{"formula": "ScSn", "sg": "Cmcm, no. 63", "xc": "DFT (r2SCAN)", "unscreened plasma energy of free electrons [eV]": 3.67, "least unscreened plasma energy over polarisations [eV]": 2.53, "lowest plasmon [eV]": 14.33, "sunlight absorbed by an opaque piece [%]": 51, "daylight through a 10 nm film [%]": 33, "width of hyperbolic range [eV]": 0.00}